crystal & space group & system & method & remark & conduction-band effective mass [m₀] \\
\hline
beta-PbO & Pbcm & +1.6% uniaxial strain along [001], other dimensions held & DFT (LDA) & - & 0.38 \\
O$_{7}$Si$_{2}$Y$_{2}$ & Fd$\bar{3}$m & +1% uniaxial strain along [110], other dimensions held & mTASK & doubtful & 1.45 \\
Pb$_{2}$SeTe & - & 2D sheet & rev-vdW-DF2 & - & 0.15 \\
Ruddlesden–Popper Li$_{2}$Nb$_{2}$O$_{7}$Sr & I4/mmm & - & DFT-PBEsol & - & 0.40 \\
C$_{5}$H$_{3}$ClN$_{2}$O$_{2}$ & P1 & at 4 GPa & rVV10 & - & 1.66 \\
C4H6N4O3S2 & P-1 & - & HSE06+D3(BJ) & - & 2.69 \\
C$_{3}$H$_{5}$AuClN & P2$_{1}$/m & - & rVV10 & doubtful & 2.54 \\
B$_{3}$Ba$_{2}$N$_{6}$NaSr$_{2}$ & Fmmm & - & DFT-r2SCAN & - & 0.41 \\